First-principles data

Task: estimate the r2SCAN result for La2CuAu3Si4 in P-4m2, tetragonal.
Answer: crystal density 9.06 g/cm³